Calculated properties

compound & space group & case & functional & result \\
\hline
tetragonal TaIr & P4/mmm & Nb(Ta) defect, doped with 6.25% niobium & r2SCAN meta-GGA & average DOS within approximately ±0.4 eV of the Fermi level 0.709 states/eV per atom \\
Ga2AsSb & Pmn21 & (100) surface, 10.4 Å film & HISS & IP 5.33 eV \\
rhombohedral HfSe2 & R-3m & - & DFT-LDA & enthalpy of formation -1.31 eV atom⁻¹ \\
tetragonal Mo8Rh4Al3Ni & I4/mmm & - & HSE06 hybrid DFT & average DOS within approximately ±0.4 eV of the Fermi level 0.422 states/eV per atom \\
trigonal Cd5Zn3S8 & P3m1 & In(Cd) defect (site 2 of 5), 1 out of 15 & r2SCAN meta-GGA & substitution energy 1.12 eV \\
tetragonal Sr2CoO2Br2 & I4/mmm & P(O) defect, 1 out of 10 & DFT-LDA & average DOS within approximately ±0.4 eV of the Fermi level 0.601 states/eV per atom; spin polarization around the Fermi energy -72.66 %; total magnetization of the cell 12.09 μB; maximum local spin moment 2.104 μB \\
monoclinic La6RuTe5 & C2/m & - & PET-OMat-S (machine-learned potential) & lowest Γ-point phonon frequency excluding acoustic modes (imaginary reported as negative) 42.47 cm^-1 \\
tetragonal Nb4CoAs & P4/mcc & (101) facet, slab thickness = 7.8 Å & HSE06 hybrid DFT & calculated band gap 0.00 eV \\
monoclinic Ag2CuAu3I8 & C2 & - & r2SCAN meta-GGA & average DOS within approximately ±0.4 eV of the Fermi level 0.691 states/eV per atom; E_mix (ref. AgCu2I4 and AgAu2I4, both I-4) -0.283 meV/atom \\
Sn2PtS5Se & Cm & - & rVV10 & lowest Γ-point phonon frequency excluding acoustic modes (imaginary reported as negative) 61.04 cm^-1 \\
tetragonal Hg2SiTe4 & I-4 & - & PBEsol+D3 & calculated width of the largest electronic gap close to E_F 0.713 eV; calculated electronic gap between occupied and empty levels 0.713 eV \\
tetragonal ZrRu2SiGe & I4mm & - & HSE06 hybrid DFT & mean atomic volume 15.9 Å³/atom \\